First-principles data

Within PBE, the (100) surface of ScAuGe [P4/nmm] (9.5 Å film) is found to have a specific surface energy of 0.69 J/m2.
orthorhombic Ni1 Pt1 Si2(100) surface [Pmn2₁, no. 31] (t_film = 5.2 Å) was studied in PBEsol, where its specific surface energy equals 1.85 J/m2.